Task: estimate the r2SCAN+rVV10 result for a Mg atom (bonded to 3 C, and to 3 O of the surface) of intact adsorbed MgCp2 on clean α-Al₂O₃(0001) (adsorbate coverage of 0.73 per nm²) (remark: partly dissociated, with a bond stretched by over 18%).
Answer: shortest Mg–C bond length 2.44 Å, max. Mg-C bond distance 2.50 Å, min. Mg-O bond length (to surface) 1.97 Å, longest Mg–O(surf) bond length 2.07 Å and height above the topmost non-hydrogen atom of the adsorbate-free surface 1.3 Å

Task: estimate the r2SCAN+rVV10 result for a Mg atom (bonded to 4 C, and to 2 Si of the surface) of intact adsorbed MgCp2 on clean (100) surface of silicon with p(2×2) ordering of buckled dimers (adsorbate coverage of 0.85 per nm²) (remark: partly dissociated, with a bond stretched by over 18%).
Answer: shortest Mg–C bond length 2.42 Å, max. Mg-C bond distance 2.46 Å, r(Mg_ads–Si_surf) 2.72 Å and height above the topmost non-hydrogen atom of the adsorbate-free surface 1.6 Å